crystal	symmetry	functional	maximum local magnetic moment [μB]	saturation magnetic polarisation J_s [T]	energy advantage of parallel spin alignment over the best alternative arrangement [meV per magnetic atom]
chromium(IV) fluoride	C2/c	r2SCAN+U	1.55	0.00	-3